Computed values

formula, symmetry, case, method, remark, result
BaSrPdGa, R3m, -, PET-OMAD-S (machine-learned potential), without LO-TO splitting, highest phonon wavenumber at q = 0 (without LO–TO splitting) 179 cm^-1
LaScS2, R-3m, at the lattice parameters of LaYS2, r2SCAN meta-GGA, -, basal-plane ρλ 14.66 10⁻¹⁶ Ω m²; ρλ product along [001] 11.29 10⁻¹⁶ Ω m²